Computed values

formula	case	method	remark	segregation energy from substitutional solution in bulk copper (negative when the solute is bound) [eV]
Mg solute at the Σ13 (510)/[001] symmetrical tilt grain boundary of fcc Cu	substitutional at the most open Cu site, one solute per 0.98 nm²	r2SCAN	this method missed its lab check	-1.03